Task: estimate the DFT (r2SCAN) result for orthorhombic MgMnSeS (Pna2₁, No. 33).
Answer: electron density-of-states effective mass 2.95 m_e, minimum directional electron effective mass 1.57 m_e, electron effective mass in the heaviest direction 3.05 m_e, interband spacing to the next-higher band at the electron band edge 0.10 eV, DOS effective mass md* for holes 1.72 m_e and hole effective mass in the lightest direction 0.86 m_e

Q: What does r²SCAN+rVV10 give for rhombohedral KMn₄As₃ (R3̄m, No. 166)?
A: The electron density-of-states effective mass is 10.81 m_e, the minimum directional electron effective mass is 3.92 m_e, the electron effective mass in the heaviest direction is 9.07 m_e, the interband spacing to the next-higher band at the electron band edge is 0.43 eV, the DOS effective mass md* for holes is 1.91 m_e and the hole effective mass in the lightest direction is 0.43 m_e.

Task: estimate the DFT (r2SCAN) result for tetragonal Al₄CO₄ (I4̄, No. 82).
Answer: electron density-of-states effective mass 0.37 m_e, minimum directional electron effective mass 0.37 m_e, electron effective mass in the heaviest direction 0.38 m_e, interband spacing to the next-higher band at the electron band edge 2.38 eV, DOS effective mass md* for holes 9.36 m_e and hole effective mass in the lightest direction 3.67 m_e

Task: estimate the DFT (r2SCAN) result for antifluorite Li₂O.
Answer: electron density-of-states effective mass 1.12 m_e, minimum directional electron effective mass 0.52 m_e, electron effective mass in the heaviest direction 0.52 m_e, DOS effective mass md* for holes 7.14 m_e, hole effective mass in the lightest direction 2.18 m_e and highest hole effective mass in any crystal direction 2.18 m_e